Computed values

1. Sr2ZrPbO6 (No. 83): vdW-DF-C09 CBM effective mass 0.32 m0
2. TiMoGe (No. 156): PBEsol cell volume per atom 16.1 A^3/atom